Simulation summary

crystal	space group	method	E_form [eV atom⁻¹]
MnTi2S4	C2/m	DFT (PBEsol)	-1.30
MnCo3Al4	P4/mmm	DFT (PBEsol)	-0.52